Calculated properties

AlYSc2N4 in P4mm | HLE17 | hole effective mass mh* harmonically averaged over directions: 0.464 mₑ
ZnS in Cmcm | rVV10 (remark: doubtful: the gap is so narrow that the bands may be inverted) | hole effective mass mh* harmonically averaged over directions: 0.447 mₑ [experiment: ZnS (phase not stated): hole mass = 0.59 m_e]
C20Cl14N4 in P-1, 3 GPa | WC | hole effective mass mh* harmonically averaged over directions: 3.186 mₑ
C12H10Br2ZnN2O4 in P-1 | vdW-DF3-opt1 | hole effective mass mh* harmonically averaged over directions: 0.991 mₑ
NbYSe4 in I41/a | PBEsol (remark: doubtful) | hole effective mass mh* harmonically averaged over directions: 0.680 mₑ
CrRbTe2O8 in P-3 | r2SCAN (remark: doubtful) | hole effective mass mh* harmonically averaged over directions: 8.498 mₑ
Ba3As2S8 in P-3m1, (0001)-plane biaxial strain: -0.75% | PBEsol | hole effective mass mh* harmonically averaged over directions: 0.626 mₑ | 50th-percentile optical transition energy: 5.613 eV | strain energy: 0.899 meV/atom | ⟨σ∥⟩ (tension positive): -0.678 GPa
AgLuBaS3 in Cmcm, under biaxial strain of +1% in the (001) plane, other dimensions fixed | PBEsol | hole effective mass mh* harmonically averaged over directions: 0.520 mₑ
C3H3IO2 in Cmce, 1 GPa | r2SCAN+rVV10 | hole effective mass mh* harmonically averaged over directions: 2.483 mₑ
C8H6Se2 in P21/c | GLLB-SC | hole effective mass mh* harmonically averaged over directions: 3.748 mₑ
CH3SiNO in Pnma, constrained to the CH3GeNO lattice | r2SCAN+rVV10 | hole effective mass mh* harmonically averaged over directions: 2.855 mₑ
MgCN2 in R-3m | LDA | hole effective mass mh* harmonically averaged over directions: 1.143 mₑ